galenobismutite (PbBi$_{2}$S$_{4}$) / r2SCAN, corrected for spin-orbit coupling / energy of formation -0.4 eV/atom
Ti3GeC2 (P63/mmc) / LDA / energy of formation -1.0 eV/atom
LaAu2Ge2 (I4/mmm) / r2SCAN+rVV10, corrected for spin-orbit coupling / energy of formation -0.7 eV/atom
cobaltous carbonate (No. 167) / LDA / energy of formation -1.3 eV/atom; vs measured: formation enthalpy = -713 kJ/mol (298 K)
tetragonal cerium dicarbide (No. 139) / MACE-MPA-0 (a learned potential that was trained on PBE), at its own relaxed structure and not DFT's / energy of formation -0.1 eV/atom; vs measured: formation enthalpy = -97.1 kJ/mol (tetragonal, 298 K)
La$_{2}$ZrS$_{5}$ (No. 62) / HSEsol / energy of formation -2.3 eV/atom
Ni$_{2}$HfGa (No. 225) / PBEsol / energy of formation -0.6 eV/atom
Sn2P2S6 (Pc) / r2SCAN+rVV10 / energy of formation -0.4 eV/atom
alpha-AgGaO2 (R-3m) / vdW-DF-cx / energy of formation -1.3 eV/atom
BaGa2Ge2O8 (P21/c) / revPBE / energy of formation -1.9 eV/atom
Al2W3O12 (Pbcn) / r2SCAN / energy of formation -2.6 eV/atom
manganese tetraboride (No. 14) / r2SCAN+rVV10 / energy of formation -0.3 eV/atom
Sr2YbNbO6 (P21/c) / HSE06+D3 / energy of formation -3.2 eV/atom
lutetium nickel borocarbide (No. 139) / MS2 / energy of formation -0.4 eV/atom
monoclinic GeP (C2/m) / PBE (remark: it relaxed far from the starting structure) / energy of formation 0.0 eV/atom; vs measured: formation enthalpy = -21 kJ/mol (298.15 K)
aragonite calcium carbonate / r2SCAN / energy of formation -2.4 eV/atom; vs measured: formation enthalpy = -1207.1 kJ/mol (aragonite)